First-principles data

Crystal & Symmetry & Case & Theory & Remark & Density of states within about 0.4 eV of the Fermi energy [states/eV per atom] \\
\hline
rhombohedral Sb & - & - & r²SCAN+D3(BJ) & doubtful & 0.162 \\
intermetallic NbIrZn & P6̄2m & - & vdW-DF3-opt1 & - & 0.742 \\
lanthanum gold aluminum silicide (La₂Au₄Al₃Si) & P4̄m2 & Pd_Au (site 1 of 3), 1 out of 16 & HISS & - & 0.388 \\
Ti5Ni4P4 & P-1 & - & r²SCAN+rVV10 & - & 0.650 \\
Ga₂PSb & C2/m & - & PBEsol & - & 0.393 \\
Zr₅Sb₃As & P6₃/mcm & P_Sb, 1 out of 12 & r2SCAN & - & 0.522 \\
intermetallic PdGa₄Al & I4/mcm & Ni_Pd, 1 out of 4 & HSE12 & doubtful & 0.185 \\
hafnium tungsten nitride (HfW₃N₂) & P4mm & neutral V_W (site 3 of 3), 24-site supercell & r2SCAN & - & 0.441 \\
copper silicide (Cu₂Si) & P6̄2m & - & MVS & - & 0.234 \\
tungsten molybdenum chromium nitride (W₃MoCrN₅) & P3m1 & Ta_W (site 2 of 3), 1 out of 12 & LDA & - & 0.609 \\
intermetallic HfNiCuIn & F4̄3m & Sc_Hf, 1 out of 8 & OFR2 & doubtful: the average over energy may be far from the value at the Fermi level itself, and can even change the other way & 0.467 \\
strontium copper oxide (SrCu₂O₃) & Cmmm & - & HISS & - & 0.221 \\